With GGA-PBEsol, we obtain for Ta2SiGe (Pmm2) an atomic volume of 16.1 A^3/atom.
With GGA-PBE, we obtain for w-BN (P63mc) (+1% uniaxial strain along [0001]) a strain energy of 1.819 meV per atom and a stress along the uniaxial loading direction (positive for tension) of 9.622 GPa.
With PW91, we obtain for Ag2NiSn (F-43m, no. 216) a density of states N(E) averaged over approximately E_F ± 0.2 eV of 0.416 states/eV per atom and an average Fermi velocity of 8.016 10⁵ m/s.
With MS2, we obtain for Mg14SbSn (Amm2, no. 38) a density of states N(E) averaged over approximately E_F ± 0.4 eV of 0.404 states/eV per atom.
Calculations on NbMoCu3Al3 (Pm) with PET-MAD-S 1.6 (machine-learned potential) yield an arithmetic mean of the Voigt and Reuss shear moduli of 65.44 GPa, a VRH Young's modulus of 169.8 GPa, a ν_VRH of 0.298, an aggregate compressional wave velocity V_P of 5.806 km/s, a shear sound speed (polycrystalline) of 3.116 km/s and a Debye temperature Θ_D from the average sound velocity of 428.0 K.
With r2SCAN+rVV10, we obtain for AuFeNi2 (R-3m, no. 166) a magnetic moment of 1.09 μB/atom.
With PBE+D3, we obtain for Ge9Sn (Imm2, no. 44) an atomic volume of 25.1 A^3/atom.
Calculations on AlCuNi (Cm, no. 8) (+2.4% strain along [001], no Poisson relaxation) with GGA-PBE yield a mean nearest-neighbor separation of 2.497 angstrom, a minimum distance from Ni to its nearest neighbors of 2.457 angstrom and a largest Ni–ligand distance in the first coordination shell of 2.730 angstrom.
With GGA-PBEsol, we obtain for HfO6Pb2Sn (Fm-3m, no. 225) a density of 9.806 g cm⁻³, a mean nearest-neighbor separation of 2.213 angstrom, a cell parameter a of 8.178 angstrom and an avg. NN distance at the Sn site (6 neighbors) of 2.043 angstrom.
Calculations on In3Al2PSb4 (R3m) with MACE-MPA-0 (machine-learned potential) yield a ΔE_f of -0.15 eV/atom.
Calculations on Ge2Ru (Cmce, no. 64) with MACE-MPA-0 (machine-learned potential) (remark: without LO-TO splitting) yield a highest optical phonon frequency at Γ of 236 cm^-1.
With DFT-LDA, we obtain for Li2BiCl5 (I4/m) a ΔE_f of -1.52 eV/atom.
With PET-OMAD-S (machine-learned potential), we obtain for C3GeSi3Sn (C2, no. 5) ((001) in-plane biaxial strain of +3%) a strain energy of 20.54 meV per atom and a mean biaxial stress (tension positive) of 7.617 GPa.
Calculations on a 2D form of AlBr3 with HSEsol yield an E_vac − E_VBM of 7.84 eV.
With GGA-PBEsol, we obtain for Y2Mn2O7 (Fd-3m) (spins ferromagnetic) a ΔE_f of -2.73 eV/atom.
With GGA-PBEsol, we obtain for CdTi2 (I4/mmm, no. 139) (under 1.5 GPa pressure) an average Fermi velocity of 2.915 10⁵ m/s.